## Hf4Zr2TiCrN4 (Imm2)
HSE results
remark: doubtful: the cell and its end members may not have kept one structure
energy of mixing from Hf2ZrTiN2 and Hf2ZrCrN2 in the Amm2 structure: 2.095 meV/atom